DFT results

With r2SCAN+D3(BJ)-ATM, we obtain for Ti6In2N [P-3m1] a calculated energy band gap of 0.00 eV. Calculations on the Pb_As defect in trigonal Y₅As₃ [P3̄1m] (site fraction 1/18) with HSE06 yield a mean density of states in a window of roughly ±0.4 eV centred on E_F of 0.572 states/eV per atom. With PET-OMAD-S+D3(BJ) (machine-learned potential), we obtain for Ca substituting for Ba (site 1 of 2) in Ba3W2O9 [R-3m] (1 in 12) a substitution energy E_sub of 0.47 eV. With r2SCAN, we obtain for the Si_Ge defect (site 2 of 3) in hexagonal HoCr₆Ge₆ [P6/mmm] (16.7% Si doping) a mean density of states in a window of roughly ±0.4 eV centred on E_F of 0.726 states/eV per atom, a DOS spin polarization near E_F of -8.95 %, a total spin moment per cell of 3.8 μB and a maximum local spin moment of 3.854 μB. With PBEsol, we obtain for monoclinic Au₅Ag₂In₃ [C2/c] a bulk modulus B_0 of 102 GPa. Calculations on tetragonal AgLiMnAsTe₄ [I4̄] with PBEsol yield a magnetization M of 0.50 μ_B/atom. Calculations on Zr4Cu2Au2AlGa3 [Cmm2] with r2SCAN0 (remark: doubtful: the k-mesh, or the interpolation on it, may be too coarse) yield a calculated energy band gap of 0.40 eV. Calculations on the orthorhombic TeSe(0 0 1) surface [P2₁2₁2₁] (11.2 Å thick layer) with AM05 yield an IP of 4.61 eV.